DFT results

At the vdW-DF3-opt1 level, 3R-NbSe2 (R3m) shows a D(E) averaged from about 0.4 eV below to about 0.4 eV above EF of 0.736 states/eV per atom.

According to r²SCAN, AuLaPtZn2 (P4/nmm) has an E_form of -0.76 eV/atom.

At the PET-OMat-S (machine-learned potential) level, Co2Ge3La2Si3 (Pmm2) ((1+1) SL) shows a Voigt–Reuss–Hill shear modulus of 57.11 GPa, a Young's modulus E in the Hill approximation of 144.3 GPa, a ν_VRH of 0.264, an isotropic aggregate VP of 5.243 km/s, a transverse elastic wave velocity in the polycrystal of 2.971 km/s and a θD from elastic constants of 375.9 K.

According to HSE06, Ge2LaPdSi (I4mm) has a computed E_gap of 0.00 eV.

According to r2SCAN-L, Li2RbSe2Tl (P4mm) (remark: doubtful) has a hole eff. mass (directional harmonic avg.) of 0.643 mₑ.

According to r²SCAN, BiCoInNi (Pmn21) has an average volume per atom of 17.9 Å³ per atom.

At the MACE-MPA-0 (machine-learned potential) level, Co8PtRh (P21/m) ((2+2) SL) shows a Voigt–Reuss–Hill shear modulus of 105.8 GPa, a Young's modulus E in the Hill approximation of 271.6 GPa, a ν_VRH of 0.283, an isotropic aggregate VP of 5.712 km/s, a transverse elastic wave velocity in the polycrystal of 3.140 km/s and a θD from elastic constants of 456.4 K.

According to PBEsol, CNb2 (P-3m1) has a D(E) averaged from about 0.4 eV below to about 0.4 eV above EF of 0.526 states/eV per atom.

At the EAM (force field) level, Ag3Pt2Ti3 (R-3m) ((1+1) SL) shows an incompressibility of 134 GPa.

According to PBEsol+DMFT, Sc4Os3Ru3Co2 (R-3m) (1 + 1 superlattice) has a largest local d moment surviving at long times in the paramagnet of 0.386 μ_B, a max. instantaneous d moment of 1.533 μ_B and a quasiparticle mass enhancement of 1.295.

At the r²SCAN level, HfPV2 (Cmcm) shows a cell length a of 3.351 Å, a cell parameter along the b axis of 9.523 Å, a c-axis length of 7.429 Å, a calculated density of 8.723 g/cm³, an average distance from each atom to its closest neighbor of 2.452 Å and an average distance from P to its 9 nearest neighbors of 2.491 Å.

According to LDA, Ni2AlSiGe2 (P1) has a D(E) averaged from about 0.4 eV below to about 0.4 eV above EF of 0.254 states/eV per atom.

At the mBEEF level, Au4CuIn (Cmmm) shows a D(E) averaged from about 0.4 eV below to about 0.4 eV above EF of 0.284 states/eV per atom.

At the r2SCAN+D3(BJ)-ATM+SOC level, ordered Mo1.5W1.5Si (R-3) ((2+2) SL) shows an E_form of -0.20 eV/atom.

At the r²SCAN level, Mo3Rh (Pm-3n) shows an average volume per atom of 15.2 Å³ per atom.

At the PBEsol level, MgZnSe2 (Cmmm) (1 + 1 superlattice) shows a hole eff. mass (directional harmonic avg.) of 0.614 mₑ.

At the LDA level, Cu5Mn2Ni5 (Pmm2) ((1+1) SL) (remark: not the ground state) shows a net magnetization of 0.72 μB per atom.

According to HSE06, AlB2 (P6/mmm) has an average volume per atom of 8.5 Å³ per atom.

According to HSE06, VWO4 (P21/m) (4 + 4 superlattice) has a spin polarization near EF of 51.88 % and a highest spin magnetic moment among all atomic sites of 1.300 μ_B.

At the rev-vdW-DF2 level, a sheet of Br2Cd (bilayer, 180° twist, Br on top of Br) shows a binding energy per unit area between the two layers of 0.120 J m-2.

At the MACE-MPA-0 (machine-learned potential) level, Zn2GaMg (C2/m) shows a Voigt–Reuss–Hill shear modulus of 10.26 GPa, a Young's modulus E in the Hill approximation of 28.90 GPa, a highest Γ-point phonon frequency of the simulation cell of 249.5 cm⁻¹, a ν_VRH of 0.408, an isotropic aggregate VP of 3.527 km/s and a transverse elastic wave velocity in the polycrystal of 1.387 km/s.

At the r²SCAN level, CGe4Sn (Cm) shows an average volume per atom of 20.4 Å³ per atom.

At the HSE06 level, a sheet of Bi2Pb2S5 shows a computed E_gap of 1.41 eV.

At the PBEsol+DMFT level, Ir3Nb (P63/mmc) shows a largest local d moment surviving at long times in the paramagnet of 0.030 μ_B, a max. instantaneous d moment of 1.700 μ_B and a quasiparticle mass enhancement of 1.009.